At the DFT-PBEsol level, CsInBr2 [R-3m] ((0001)-plane biaxial strain: +2.25%) (remark: without LO-TO splitting) shows a top optical phonon of 84 cm-1.
According to PET-OMAD-S+D3(BJ) (machine-learned potential), AuPS2 [Cm] (remark: without LO-TO splitting) has a top optical phonon of 625 cm-1.
According to SevenNet-l3i5 (machine-learned potential), W2MoSi2C5 [P3m1] (remark: without LO-TO splitting) has a top optical phonon of 901 cm-1.
According to HISS, Ba4MgIn [P4/mmm] (remark: without LO-TO splitting) has a top optical phonon of 163 cm-1.
According to PBE0-1/3, Cu2SiS3 [Cmc21] (-1% biaxial strain in the (001) plane) (remark: without LO-TO splitting) has a top optical phonon of 595 cm-1.
At the DFT-r2SCAN level, InAl3As4 [R3m] (remark: without LO-TO splitting) shows a top optical phonon of 381 cm-1.
At the PET-MAD-S 1.6 (machine-learned potential) level, GaAl4AsSb4 [R3m] ((0001)-plane biaxial strain: -1.5%) (remark: without LO-TO splitting) shows a top optical phonon of 361 cm-1.
At the DFT (LDA) level, D03 Mn3Ga [Fm-3m] (remark: not the ground state; doubtful; without LO-TO splitting) shows a top optical phonon of 280 cm-1.
At the DFT-PBEsol level, KNaNb2O6 [Pm] ((001)-plane biaxial strain: -0.75%) (remark: without LO-TO splitting) shows a top optical phonon of 856 cm-1.
According to r2SCAN+D3(BJ), Zr2PbGeS6Se2 [Cm] (at 3 GPa) (remark: without LO-TO splitting) has a top optical phonon of 534 cm-1.
According to DFT-PBEsol, CaLaCoCu [Amm2] (remark: without LO-TO splitting) has a top optical phonon of 194 cm-1.
At the DFT-r2SCAN level, Ag3CuIn2 [Pm] (under +2.25% shear between [001] and [010]) (remark: without LO-TO splitting) shows a top optical phonon of 174 cm-1.